First-principles data

Calculations on the (112̄0) facet of Ag₃Cu₂Al₃ intermetallic in P3m1, No. 156 (thickness t = 7.1 Å) with HSE06 (remark: doubtful: it includes the strain energy of another functional's geometry) yield a surface formation energy of 0.93 J m⁻².

With HSE06, we obtain for the (110) facet of Ge (germanium) in P4₂/mnm, No. 136 (9.2 Å layer with hydrogen surface passivation) a calculated direct gap Eg,dir of 2.155 eV and a γ (relative to bulk and molecular H₂) of 0.279 J m⁻².

Calculations on Se(Br) (site 2 of 5) in cesium hafnium bromide (CsHf₂Br₉) in P2/c, No. 13 (1 out of 36) with HSE06 yield a calculated maximum bandgap in the neighbourhood of the Fermi energy of 1.745 eV, a calculated energy gap between occupied and unoccupied states of 1.744 eV, a net spin magnetization integrated over the cell of 1 μ_B and a max. atomic spin moment ms of 0.604 μ_B.

With TM, we obtain for CaZnSn in F-43m (remark: doubtful: it includes the strain energy of another functional's geometry) a formation energy of -0.45 eV per atom.